alpha-iron(111), 9.7-Å-thick slab
functional: MACE-MPA-0 (machine-learned potential)
E_surf: 2.70 J/m²
lab value: Fe (Im-3m): mean surface energy = 2 J/m² (rounded value)

Co3NiSi8 [I4/mmm], neutral cobalt vacancy defect (VCo) (site 1 of 2), 24-atom supercell, elemental reference states
functional: DFT (LDA)
remark: doubtful: it includes the strain energy of another functional's geometry
energy of formation: 3.07 eV

LiAg [P63/mmc]
functional: DFT-PBE
electronic density of states near the Fermi level (within about 0.2 eV): 0.318 states/eV per atom
average vF: 10.29 10⁵ m/s

HfPtSe2Te2 [P3m1], neutral tellurium interstitial (Te_i), 24-atom supercell, elemental reference states
functional: rVV10
energy of formation: 2.72 eV

YIrC2 [Amm2], (010) surface, 11.6 Å film
functional: DFT-PBE
electronic density of states near the Fermi level (within about 0.2 eV): 0.182 states/eV per atom

In2NP(11-20) [P3m1], 5.8-Å-thick slab
functional: DFT-PBE
VBM depth below vacuum: 5.17 eV

MnAs [Pnma], (100) surface, 5.4 Å film
functional: DFT-PBE
magnetic moment: 1.46 μ_B/atom

MgCdZnO3 [P3m1], Cl substituting for O (site 5 of 6), 1 in 18
functional: DFT-PBEsol
unit-cell edge length a: 3.350 Å
unit-cell parameter c: 16.75 Å
mean distance between the dopant and its 4 nearest neighbours: 2.545 Å
per-atom volume change ΔV/V0: 3.042 %

C2MoW [Pmm2], phosphorus dopant on a carbon site (PC) (next to 4 Mo and 2 W), P doping level: 25%
functional: DFT-PBEsol
unit-cell edge length a: 2.913 Å
b-axis lattice constant: 2.971 Å
unit-cell parameter c: 5.202 Å
mean distance between the dopant and its 6 nearest neighbours: 2.310 Å
per-atom volume change ΔV/V0: 10.15 %

bcc molybdenum(110), 4.5-Å-thick slab
functional: revPBE
remark: doubtful: it includes the strain energy of another functional's geometry
E_surf: 2.59 J/m²
lab value: Mo (Im-3m): mean surface energy = 1.96 J/m² (at melting point)

Al2CoNi2 [Imm2]
functional: EAM (force field)
remark: doubtful: it relaxed to a cell whose proportions differ from the given one's by over 8%
bulk modulus B0: 178 GPa

In2SSe [P-3m1], nanosheet, 2L
functional: PBE+D3(BJ)
conduction band minimum below the vacuum level: 4.79 eV

CuAl7 [C2/m], Si substituting for Al (site 1 of 4), 1 in 21
functional: DFT-PBEsol
electronic density of states near the Fermi level (within about 0.4 eV): 0.366 states/eV per atom

HZO (HfZrO4) [P21/m], (010) surface, 7.1-Å-thick slab
functional: DFT-PBEsol
mean nearest-neighbor separation: 2.006 Å
slab thickness between the outermost nuclei: 5.660 Å
shortest interatomic distance d_min: 1.986 Å

LiSc(100) [P4/nmm], 8.0-Å-thick slab
functional: DFT-r2SCAN
theoretical energy gap: 0.00 eV

cadmium(II) oxide (CdO) [P42/mnm], (100) surface, 12.2-Å-thick slab
functional: DFT-PBEsol
mean nearest-neighbor separation: 2.131 Å
slab thickness between the outermost nuclei: 9.956 Å
shortest interatomic distance d_min: 2.080 Å